With LAK on r2SCAN geometries, we obtain for a Zn atom (neighbours O at 1.86, 1.90, 2.17 and 2.21 Å; nearest metal Zn at 2.75 Å; 2.64 Å from the defect) at an O vacancy holding one H (charge 0; as H on metal; the missing O was bonded to 1 In, 2 Ga and 1 Zn; nearest metals Ga at 1.8 Å, In at 2.5 Å, Ga at 2.6 Å, Zn at 2.6 Å and Zn at 3.3 Å) in amorphous InGaZnO<sub>4</sub> with a low mass density of 5.53 g cm⁻³ (remark: a learned potential made the glass; it may ionize in a larger cell; this form is never the stable one in HSE06) a s-orbital spin population in the atom's PAW sphere of 0.001 electrons, an atomic p spin population (PAW sphere) of 0.015 electrons and a d-projected spin population within the atomic PAW sphere of 0.028 electrons.